Simulation summary

We ran GW (G₀W₀@r2SCAN) on AuGaS$_{2}$ in Cc, #9 and found that its calculated smallest direct gap is 2.909 eV. When Ga$_{2}$STe$_{2}$ in Imm2, #44 is calculated with WC, the calculated widest gap near the Fermi level is 1.416 eV and the calculated gap between filled and empty levels is 1.416 eV. We ran OFR2 on TaWN in P4/nmm, #129 (remark: doubtful: it includes the strain energy of another functional's geometry) and found that its energy of formation is -0.86 eV/atom. When Ta$_{4}$Ru$_{5}$Zn in P4/mmm, #123 is calculated with PET-OMat-S (machine-learned potential), the bulk modulus is 221 GPa. We ran GGA-PBEsol on an In dopant on a Tl site in KTlTe$_{2}$ in I4/mcm, #140 (1 in 8) and found that its calculated gap between filled and empty levels is 0.042 eV. When AsP in R$\bar{3}$m, #166 is calculated with r2SCAN+D3(BJ), the volume is 20.0 Å³/atom. When a neutral vacant N site (next to 4 Cr, 1 Ti and 1 Zr) in CrTiZrN$_{3}$ in I4mm, #107 (30-atom cell, from the pure elements) is calculated with r2SCAN+rVV10, the defect formation energy is 2.55 eV. When Ti$_{2}$MoCo$_{6}$Ni$_{3}$ in R3m, #160 is calculated with GGA-PBEsol, the lattice constant a is 5.026 Å and the lattice constant c is 18.29 Å. We ran HSE on a ScZnIn(11$\bar{2}$0) slab in P6$_{3}$mc, #186 (6.7 Å film) (remark: doubtful: it includes the strain energy of another functional's geometry) and found that its surface energy is 1.32 J/m2. When Sn substituting for Pb (next to 2 S and 4 Te) in Pb6SSeTe4 in P1 (1 in 18) is calculated with HSE (remark: doubtful: it includes the strain energy of another functional's geometry), the substitution energy is 0.42 eV. When a neutral Se interstitial in CdHgZn$_{6}$Se$_{8}$ in P$\bar{4}$2m, #111 (32-atom cell) is calculated with r²SCAN, the calculated widest gap near the Fermi level is 0.865 eV and the calculated gap between filled and empty levels is 0.865 eV. When a Si dopant on a Bi site in BiInO$_{3}$ in Pnma, #62 (1 in 8) is calculated with HSE, the calculated widest gap near the Fermi level is 3.402 eV and the calculated gap between filled and empty levels is 0.000 eV. When CdSn$_{5}$Se$_{6}$ in C2/m, #12 is calculated with LAK (remark: doubtful: it includes the strain energy of another functional's geometry), the energy of formation is -0.35 eV/atom. When S substituting for Se (next to 3 Cu and 1 Ge) in orthorhombic Cu2GeSe3 in Imm2 (1 in 15) is calculated with optB88-vdW (remark: doubtful: it includes the strain energy of another functional's geometry), the substitution energy is -0.46 eV. When a Ga dopant on an Al site (site 1 of 3) in TiAl$_{5}$ in C2/m, #12 (1 in 30) is calculated with r²SCAN, the density of states within about 0.4 eV of the Fermi level is 0.584 states/eV per atom. We ran r²SCAN on Rb$_{2}$KNb$_{3}$O$_{9}$ in P3m1, #156 and found that its energy of mixing from KNbO3 and RbNbO3 in the R3m structure is 2.347 meV/atom. We ran DFT-LDA on the (11-20) surface of LaY4Al2 in R-3m (8.0 Å film) and found that its work function is 3.58 eV. We ran r²SCAN on Cr substituting for Al in beta-Al2TiO5 in Cmcm (25% Cr) and found that its net spin moment of the cell is 3 μB and its largest spin moment on one atom is 2.465 μB. We ran r2SCAN+SOC on an Al dopant on a Si site (site 3 of 3) in ordered Ge$_{2.5}$Si$_{1.5}$C$_{3}$ in Cm, #8 (1 in 9) and found that its density of states within about 0.4 eV of the Fermi level is 0.130 states/eV per atom. We ran HISS on a CuSnSb(110) slab in F$\bar{4}$3m, #216 (9.1 Å film) (remark: doubtful) and found that its work function is 4.62 eV. When Ta$_{2}$Au in I4/mcm, #140 is calculated with GGA-PBEsol, the calculated band gap is 0.00 eV. We ran r²SCAN on a neutral O interstitial in NaBa$_{4}$CuC$_{2}$O$_{10}$ in I$\bar{4}$2m, #121 (36-atom cell) and found that its calculated gap between filled and empty levels is 1.517 eV. When a NbPdSi(110) slab in Pnma, #62 (8.1 Å film) is calculated with HISS, the work function is 4.08 eV. When a CaSc$_{4}$Ni$_{5}$(110) slab in P4/mmm, #123 (4.5 Å film) is calculated with DFT-LDA, the work function is 3.13 eV.